Computed values

Compound; Space group; Theory; Bulk elastic modulus [GPa]
magnesium cadmium mercury selenide (MgCd2HgSe4); Pmm2; PBE; 44
HfRuSi; F-43m; PBEsol; 167
titanium vanadium cobalt silicide (TiVCo2Si2); Pmc21; PET-OMat-S (machine-learned potential); 189
TiSF2; P4/mmm; PBEsol; 102
zirconium niobium tungsten carbide (ZrNbWC3); P3m1; MACE-MPA-0 (machine-learned potential); 334
YPd3Ge; P4mm; PBEsol; 128
HgCdSeTe; R3m; PBE; 38
Ru-Li-Ga compound RuLiGa2; Fm-3m; PBEsol; 132